HSE03 predicts that orthorhombic TaPb2ScO6 (Amm2, #38) ((001) biaxial strain, ε = +1%) has a calculated band gap of 3.7 eV.
HSE06@PBE gives orthorhombic Al3P2As (Imm2, #44) a calculated band gap of 2.2 eV.
DFT (PBE) gives ZrHfO4 (P-4m2) (on the lattice of ZrTiO4) a calculated band gap of 4.4 eV.
HSE06@PBE gives tetragonal ordered Cd0.5Zn0.5S (P-4m2, #115) a calculated band gap of 2.3 eV.
DFT-LDA predicts that orthorhombic ordered InSe0.5S0.5 (Pnma, #62) has a calculated band gap of 0.4 eV.
WC gives monoclinic ordered NiSn0.75Si0.25 (Pm, #6) ((010) biaxial strain, ε = -1.5%) a calculated band gap of 0.0 eV.
rev-vdW-DF2 predicts that monoclinic Sn4AuCo (C2/m, #12) has a calculated band gap of 0.0 eV.
rev-vdW-DF2 predicts that orthorhombic Mo2W2ZrHf (Imm2, #44) (external pressure of 3 GPa) has a calculated band gap of 0.0 eV.